Calculated properties

Calculations on tetragonal Sn₂AuInNi₂ (P4̄m2, no. 115) with GGA-PBEsol yield a mean atomic volume of 18.5 Å³ per atom.

With DFT-LDA, we obtain for hexagonal PdTaGe (P6̄2m, no. 189) a mean atomic volume of 15.3 Å³ per atom.

Calculations on cubic RuMn₃ (Pm3̄m, no. 221) with GAM (remark: doubtful: a missing or small moment may come from starting with too little spin, or none) yield a mean atomic volume of 11.5 Å³ per atom.

With HSE, we obtain for La2SbTe (R3m) a mean atomic volume of 34.8 Å³ per atom.